[HSE06 ΔSCF on r2SCAN+rVV10 geometries] hydroxyl-covered monoclinic ZrO2(-111) with a bridging OH density of 4.5 × 10¹⁴ cm⁻², surface Zr atom (bonded to 6 O and H; 1.3 Å below the adsorbate-free surface's top heavy atom) beside intact adsorbed SiH2Cl2, θ = 0.75 nm⁻² (remark: its lab check passed, but had no case like this; at best metastable, as a reacted form is lower; a bond of the surface opens; less sure for a transition metal in a compound): Zr 3d5/2 relative binding energy (substrate line set to zero) = 0.28 eV